We ran DFT-r2SCAN on S at the Σ3 (112)[1-10] symmetric tilt grain boundary (coherent twin) in bcc W (substituting for W, 8.13 solute atoms per nm²) (remark: the solute changed the boundary's structure) and found that its shortest S-W distance is 2.37 Å, its shortest S-S distance is 2.74 Å, its Bader charge of the S solute is -1.03 e and its expansion normal to the boundary, relative to the clean one is -0.24 Å.